Computed values

1. ZrTiO4 [I41/a]: r2SCAN formation energy -3.54 eV per atom [measured: ZrTiO4 (Pbcn): formation enthalpy = -2024.1 kJ/mol, or -3.4964 eV/atom (298 K)]
2. rhombohedral Sb3AsO6 [R-3m]: r²SCAN+D4 formation energy -1.40 eV per atom
3. monoclinic GaFe2F3 [C2]: r²SCAN+U formation energy -1.35 eV per atom
4. LiBeAlF6 [P312]: r2SCAN formation energy -3.43 eV per atom
5. trigonal Mn2TeO6 [P-31c]: PBE formation energy -1.26 eV per atom
6. tetragonal Fe3Ta [P4/mmm]: r2SCAN formation energy 0.12 eV per atom
7. NpGeO4 [I41/amd]: PBE formation energy -2.29 eV per atom
8. LiBe2BO4 [Pmn21]: PBE formation energy -2.55 eV per atom
9. rhombohedral Ag3KCs2Sb2 [R-3m]: r2SCAN formation energy -0.38 eV per atom
10. tetragonal Li3I2Br [P42/mmc]: PBE formation energy -1.31 eV per atom
11. hexagonal V4CN3 [P63/mmc]: r2SCAN formation energy -1.10 eV per atom
12. triclinic Sc5Au2F21 [P-1]: r²SCAN+rVV10 formation energy -3.36 eV per atom
13. SrMgSn [F-43m]: r2SCAN formation energy -0.52 eV per atom
14. trigonal Al3Ni2Fe [P-3m1]: r2SCAN formation energy -0.52 eV per atom
15. monoclinic Pd3Rb8Sb8 [C2/m]: r²SCAN+rVV10 formation energy -0.55 eV per atom
16. monoclinic NbLiN2 [Cm]: r²SCAN+rVV10 formation energy -1.15 eV per atom
17. orthorhombic titanium nitride bromide [Pca21]: HSE06+D3 formation energy -1.33 eV per atom
18. HfFeSi [Pnma]: r2SCAN formation energy -0.69 eV per atom
19. cubic SnLa [Pm-3m], no spin: r2SCAN formation energy -0.72 eV per atom
20. monoclinic CoCsO2 [C2/c]: r²SCAN+U formation energy -1.41 eV per atom
21. tetragonal InAu2Gd2 [P4/mbm]: r2SCAN formation energy -0.86 eV per atom
22. tetragonal Hf3CeN4 [I4/mmm]: r2SCAN formation energy -1.74 eV per atom
23. tetragonal Pt5MoSi [P4/mmm]: r2SCAN formation energy -0.45 eV per atom
24. cubic RhCsBr3 [Pm-3m]: r2SCAN formation energy -0.99 eV per atom
25. monoclinic Ir2YCa5 [P2/c]: r2SCAN formation energy -0.38 eV per atom
26. tetragonal La4SrAs2Te [I4/mcm]: PBE formation energy -1.07 eV per atom
27. triclinic PtCuF6 [P-1]: PBE formation energy -1.41 eV per atom
28. corundum-type titanium sesquioxide [R-3c]: r2SCAN formation energy -3.16 eV per atom [measured: formation enthalpy = -1535.5 kJ/mol (298 K)]
29. monoclinic Sn2InAgS6 [C2/c]: r2SCAN formation energy -0.53 eV per atom
30. hexagonal CaRa2I6 [P-62m]: r²SCAN+rVV10 formation energy -1.96 eV per atom
31. tetragonal AlLaBaO4 [I4mm]: r2SCAN formation energy -3.35 eV per atom
32. tetragonal PbMgK2 [P4/nmm]: r2SCAN formation energy -0.20 eV per atom